DFT results

formula  space group  case  method  atomic volume [Å³/atom]
Al₂InN₄Sc  #82  (001) biaxial strain, ε = -2%  PET-OMAD-S (machine-learned potential)  12